Computed values

H interstitial in amorphous InGaZnO₄ (cooling rate 270 K/ps), simulation cell of 168 atoms, sample ID 6 by r2SCAN (remark: a learned potential made the glass; not checked against measurements; the RPA puts such levels lower in energy) => transition level below conduction band (+1/-1, between each charge's most stable site, counting only the hydride at -1) -1.13 eV, transition level below conduction band (+1/-1, between each charge's most stable site) -0.62 eV